| Crystal | Space group | Case | Method | Remark | Result | measured |
|---|---|---|---|---|---|---|
| wurtzite beryllium selenide | P6₃mc, #186 | (0001) biaxial strain, ε = +3% | DFT (PBEsol) | - | calculated electronic band gap 3.11 eV | unstrained BeSe (F-43m): band gap 4.0 eV |
| InGa₂AlO₆ | R3, #146 | (0001) biaxial strain, ε = +2.4% | DFT (PBEsol) | - | V/N 10.5 Å3/atom | - |
| tetragonal tungsten disilicide | I4/mmm, #139 | +2% biaxial strain in (001), no Poisson relaxation | DFT (PBEsol) | - | mean density of states in a window of roughly ±0.2 eV centred on EF 0.088 states/eV per atom; energy difference ΔE with respect to the unstrained lattice 17.81 meV/atom; average in-plane stress (tensile positive) 10.28 GPa | - |
| Pt₃Zn | Pm3̄m, #221 | cell parameters taken from Pt₃Sn | DFT (PBEsol) | - | K0 138 GPa | - |
| NbSi2 | P6222 | on the lattice of MoSi2 | revPBE | - | mean density of states in a window of roughly ±0.2 eV centred on EF 0.401 states/eV per atom | - |
| Y2Mn2N3Cl3 | P-6m2 | - | DFT-LDA | - | mean density of states in a window of roughly ±0.2 eV centred on EF 0.225 states/eV per atom; maximum spin magnetic moment on a single atom 4.088 μ_B | - |
| LiMnSnO₄ | Pmc2₁, #26 | AFM, alternating (001) planes | revTPSS | - | calculated Eg (direct) 0.633 eV | - |
| BaCaTi₂O₆ | Cmcm, #63 | - | MACE-MPA-0 (machine-learned potential) | - | K0 172 GPa | - |
| Cs2SnI6 | Fm-3m | -2% biaxial strain in the (001) plane | PET-MAD-S 1.6+D3(BJ) (machine-learned potential) | without LO-TO splitting | highest optical phonon frequency at Γ 166 cm⁻¹ | - |
| Ga₃PO₇ | R3m, #160 | - | DFT (PBEsol) | - | lowest zone-center optical phonon frequency (negative if imaginary) 63.81 cm⁻¹ | - |
| antifluorite sodium selenide | Fm3̄m, #225 | - | HSE06@PBE | - | calculated Eg (direct) 2.955 eV | - |
| AlB₃N₃P | Pmm2, #25 | - | PBE+D3(BJ) | - | V/N 11.1 Å3/atom | - |
| KO3Br | R3m | - | DFT (PBEsol) | - | lattice parameter a 5.927 Å; c-axis lattice parameter 8.209 Å; ρ_calc 3.331 g/cc; average distance from each atom to its closest neighbor 1.915 Å; shortest K–neighbor distance in the first coordination shell 2.845 Å; maximum distance from K to its first-shell neighbors 3.031 Å | a = 6.014, c = 8.156 Å, density 3.27 g/cm³ (hexagonal, 298 K) |
| rocksalt lanthanum nitride | Fm3̄m, #225 | +4.5% shear deformation between [110] and [001] | HSEsol | - | calculated Eg (direct) 0.687 eV | - |
| Si₂CGe | P3m1, #156 | - | DFT (PBE) | - | V/N 15.6 Å3/atom | - |
| MgPbPAs | R3m, #160 | - | PET-MAD-S 1.6 (machine-learned potential) | - | lowest zone-center optical phonon frequency (negative if imaginary) 43.20 cm⁻¹ | - |
| Ag2InAlO4 | P-1 | P-1 order | DFT (PBE) | - | ΔE vs. C2/m order -12.17 meV/atom | - |
| AgBiPCl | - | sheet, +1% biaxial strain in its plane | DFT-LDA | - | energy difference ΔE with respect to the unstrained lattice 1.221 meV/atom; mean in-plane 2D stress (positive = tensile) 0.585 N/m | - |
| HfZr₃Si₂Ge₂ | Pm, #6 | cell parameters taken from HfTi₃Si₂Ge₂ | DFT (PBE) | - | calculated electronic band gap 0.00 eV | - |
| SnSiO4 | F-43m | - | DFT (PBE) | - | G_Hill 21.74 GPa; Hill-averaged Young's modulus 60.97 GPa; stiffness matrix element C11 118.8 GPa; stiffness matrix element C12 96.70 GPa; stiffness matrix element C44 34.14 GPa | - |
| Fe₂PtCo | Pmmm, #47 | - | DFT (PBE) | - | mean density of states in a window of roughly ±0.2 eV centred on EF 1.049 states/eV per atom; mean magnitude of the group velocity on the Fermi surface 2.998 10⁵ m/s; spin polarization near the Fermi level -55.19 %; maximum spin magnetic moment on a single atom 2.699 μ_B | - |
| GeO2 | I-4m2 | +2% biaxial strain in the (100) plane, other dimensions held | BLYP | - | calculated Eg (direct) 3.327 eV | unstrained GeO2 (rutile, P42/mnm): band gap 4.68 eV |
| TiCrN2 | P4/mmm | on the lattice of TiMoN2 | optB86b-vdW | - | mean density of states in a window of roughly ±0.2 eV centred on EF 0.380 states/eV per atom; mean magnitude of the group velocity on the Fermi surface 5.087 10⁵ m/s; spin polarization near the Fermi level -11.38 %; maximum spin magnetic moment on a single atom 2.510 μ_B | - |
| Hf₂SSe₃ | P3m1, #156 | (0001) biaxial strain, ε = -1% | MACE-MPA-0+D3(BJ) (machine-learned potential) | - | energy difference ΔE with respect to the unstrained lattice 2.063 meV/atom; average in-plane stress (tensile positive) -1.446 GPa | - |